First-principles data

rhombohedral Y<sub>3</sub>In<sub>3</sub>ZrSe<sub>8</sub> in R-3m / r2SCAN+rVV10 / energy separation between the two highest valence bands: 0.78 eV
pyrochlore-type lanthanum zirconate / r2SCAN meta-GGA / energy separation between the two highest valence bands: 0.00 eV
orthorhombic Cs<sub>5</sub>TaS<sub>4</sub>Br<sub>2</sub> in Amm2 / r2SCAN+rVV10 / energy separation between the two highest valence bands: 0.00 eV
PbS3O10 in Pbcn / r2SCAN meta-GGA / energy separation between the two highest valence bands: 0.00 eV
triclinic scandium zirconate (Sc<sub>4</sub>Zr<sub>3</sub>O<sub>12</sub>) in P1 / r2SCAN meta-GGA / energy separation between the two highest valence bands: 0.04 eV
orthorhombic Sr<sub>2</sub>ZnO<sub>3</sub> in Pnma / r2SCAN meta-GGA / energy separation between the two highest valence bands: 0.00 eV
trigonal K<sub>3</sub>Be<sub>2</sub>PaO<sub>6</sub> in P-3m1 / r2SCAN meta-GGA / energy separation between the two highest valence bands: 0.41 eV
SrPb2GeTe4 in P2/m / r2SCAN+rVV10 / energy separation between the two highest valence bands: 0.57 eV
monoclinic lead sesquioxide (Pb<sub>2</sub>O<sub>3</sub>) in P2<sub>1</sub>/c / r2SCAN meta-GGA / energy separation between the two highest valence bands: 0.09 eV
NaTb(SO4)2·H2O in P3121 / r2SCAN meta-GGA / energy separation between the two highest valence bands: 0.00 eV
monoclinic YCuS<sub>2</sub> in P2<sub>1</sub>/c / r2SCAN meta-GGA / energy separation between the two highest valence bands: 0.00 eV
Na3Ag3ZnF8 in R-3m / r2SCAN meta-GGA / energy separation between the two highest valence bands: 0.00 eV
monoclinic Na<sub>4</sub>Sr<sub>2</sub>SiP<sub>4</sub> in Cc / r2SCAN meta-GGA / energy separation between the two highest valence bands: 0.00 eV
rhombohedral SnSiO<sub>3</sub> in R-3 / r2SCAN+rVV10 / energy separation between the two highest valence bands: 2.61 eV
cubic LiLuNiSn in F-43m / r2SCAN meta-GGA / energy separation between the two highest valence bands: 0.36 eV
hexagonal Na<sub>2</sub>TaNbTe<sub>4</sub> in P-6m2 / r2SCAN+rVV10 / energy separation between the two highest valence bands: 0.16 eV
monoclinic CsKTl<sub>2</sub>I<sub>4</sub> in P2/m / r2SCAN+rVV10 / energy separation between the two highest valence bands: 0.26 eV
monoclinic Ba<sub>6</sub>RhN<sub>2</sub>Cl<sub>3</sub> in C2/m / r2SCAN+rVV10 / energy separation between the two highest valence bands: 0.08 eV
monoclinic Rb<sub>2</sub>NaLaBr<sub>6</sub> in P2<sub>1</sub>/c / r2SCAN+rVV10 / energy separation between the two highest valence bands: 0.00 eV
tetragonal zirconia (ZrO<sub>2</sub>) in P4/nbm / r2SCAN meta-GGA / energy separation between the two highest valence bands: 0.00 eV
triclinic C<sub>7</sub>H<sub>6</sub>BFO<sub>2</sub> in P-1 / r2SCAN+rVV10 / energy separation between the two highest valence bands: 0.04 eV
monoclinic PIO<sub>4</sub> in C2/c / r2SCAN meta-GGA / energy separation between the two highest valence bands: 0.12 eV
rhombohedral Cs<sub>2</sub>Ti(IO<sub>3</sub>)<sub>6</sub> in R-3 / r2SCAN meta-GGA / energy separation between the two highest valence bands: 0.14 eV
FrAcPo2 in R-3m / r2SCAN+rVV10 / energy separation between the two highest valence bands: 0.00 eV